Within SCAN, TiGeO4 [P21/c] is found to have a formation energy per atom of -2.59 eV atom⁻¹.

Within DFT-PBE, ordered Cs0.25K0.25Rb0.5I0.5Br0.5 [I-4m2] is found to have a formation energy per atom of -1.70 eV atom⁻¹.

Within r2SCAN+rVV10, ZrTiSi4 [P21/m] (remark: doubtful: it includes the strain energy of another functional's geometry) is found to have a formation energy per atom of -0.61 eV atom⁻¹.

Within PET-OMAD-S (machine-learned potential), ZrPtSb2Br2 [Pm] (remark: doubtful: it includes the strain energy of another functional's geometry) is found to have a formation energy per atom of -0.57 eV atom⁻¹.